compound & space group & functional & intermediate principal plasma energy normalized to the largest & fraction of incident solar radiation absorbed by a flat surface [%] & visible light transmission (VLT) at 200 nm film thickness [%] & plasmonic quality factor −ε_1/ε_2 at 555 nm & reflectance at 555 nm [%] & ΔR between polarizations at 555 nm [points] \\
\hline
ZnZr & #221 & r²SCAN & 1 & 45 & 0.00 & 0.01 & 58 & 0 \\